Simulation summary

r2SCAN gives Nb5Ga (P2/m, no. 10) (ε_[100] = +0.75%, uniaxial) a DOS near EF (about ±0.2 eV) of 0.834 states/eV per atom.
r2SCAN gives ordered CsLiCdSe1.5S0.5 (C2, no. 5) a lowest q = 0 optical phonon frequency ν_opt (minus sign if imaginary) of 46.08 cm^-1, a one-third of the trace of the high-frequency dielectric tensor of 4.526 and a n_avg (long-wavelength limit, mean over directions) of 2.127.
r2SCAN predicts that ScInTe2 (P63/mmc, no. 194) has a formation energy from the elements of -1.0 eV/atom.
r2SCAN gives Ca2CdH6 (Fm-3m, no. 225) a formation energy from the elements of -0.2 eV/atom.
MACE-MPA-0 (machine-learned potential) gives PtNiSi2 (Pmc21, no. 26) a cell volume per atom of 14 Å3/atom.
TPSS predicts that RbBeP (P63/mmc) has a harmonic mean of the directional hole effective masses of 0.421 m0.
r2SCAN gives Al3P2As (Pmn21, no. 31) a harmonic mean of the directional hole effective masses of 0.409 m0, an arithmetic mean of the Voigt and Reuss shear moduli of 49.91 GPa, an E_Hill of 125.5 GPa, an isotropic Poisson ratio (VRH) of 0.257 and a Vickers hardness (empirical model) of 7.537 GPa.
r2SCAN gives ZrTaC2 (P4mm, no. 99) (constrained to the TiTaC2 lattice) a DOS near EF (about ±0.4 eV) of 0.237 states/eV per atom.
HSE06 predicts that Sc2HfSe4 (Cmmm, no. 65) has a calculated energy gap of 0.0 eV.
PBEsol predicts that TiIrCuAl6 (P4mm, no. 99) has a cell volume per atom of 17 Å3/atom.
PBEsol predicts that RuRh2Pt (I-4m2, no. 119) has a ρ0λ averaged over transport directions of 4.633 10⁻¹⁶ Ω m², a basal-plane ρλ of 4.332 10⁻¹⁶ Ω m², a ρ0λ along c of 5.381 10⁻¹⁶ Ω m², an isotropic Poisson ratio (VRH) of 0.257, a longitudinal sound velocity vl (polycrystalline) of 6.023 km s⁻¹ and a transverse wave speed cT in a polycrystalline solid of 3.446 km s⁻¹.
WC predicts that NaRbKAs (F-43m, no. 216) has a formation energy from the elements of -0.2 eV/atom.